First-principles data

Zr2Ti2CN3 in R3m, (11-20) surface, 4.7 Å film; r²SCAN; vacuum work function 3.09 eV